Computed values

Crystal	Space group	System	Theory	Remark	Result
amorphous SiO₂ surface with 4.1 OH groups per nm²	-	band of the O-H stretch of weakly hydrogen-bonded OH bonded to Hf and Si (one mode per cell) at the reacting site after the step O-H* + O-Hf(OMe)3* → (O)2Hf(OMe)2* + MeOH (earlier: Hf(OMe)4 monomer binds at O-H and loses OMe as MeOH), supercell cross-section 1.5 nm²	PBEsol	not checked against measurements; one small patch, and a learned potential made the glass; the product may have lower forms	infrared intensity I⊥ (per cell, field perpendicular to the surface plane) 34 km/mol
non-crystalline TiSi₂O₆	-	one N2 molecule, static structure, most stable location in one simulation box, center-to-nearest-atom distance in undisturbed glass: 3.13 Å, shortest contact: N···O 3.10 Å	r2SCAN+rVV10	a learned potential made the glass	highest harmonic frequency from the guest-only partial Hessian 2500 cm⁻¹; rigid-host harmonic frequency ω of guest mode 2 (in descending order of frequency) 110 cm⁻¹; 3rd highest harmonic frequency from the guest-only partial Hessian 80 cm⁻¹; 4th highest harmonic frequency of the guest (host atoms fixed) 80 cm⁻¹; 5th highest harmonic frequency of the guest (host atoms fixed) 60 cm⁻¹; 6th highest harmonic frequency of the guest (host atoms fixed) 50 cm⁻¹
La on the Hf sublattice paired with a missing O atom at the 180° ferroelectric domain wall on (110) in polar orthorhombic (Pca2₁) Hf₀.₅Zr₀.₅O₂	-	cation-ordered with planes alternating along c, tetragonal motif reversed, polar layers in registry, wall area per complex 74 Å², charge state +1, constituents at (0, 0, 0) and (0.25, -0.25, -0.25) in the nonpolar reference structure, 3-fold site on the O sublattice	HSE06 on r2SCAN+rVV10 geometries	not checked against measurements; the defect changes its form as the wall passes; uncorrected for its images' field, which can attract the wall	absolute difference in defect energy between the two domains 0.245 eV
rutile TiO2	P42/mnm	Ir on Ti's site, charge +3, spin 1, about D2h symmetry, nucleus: O with 3 Ti at 1.93 to 2.01 Å, 3.5 Å from the atom with the most spin, mean of 4 alike	DD-PBE0 on HSE06 geometries	the ground state is unsure; the sign means little, as η is near 1	CQ(¹⁷O) -1.29 MHz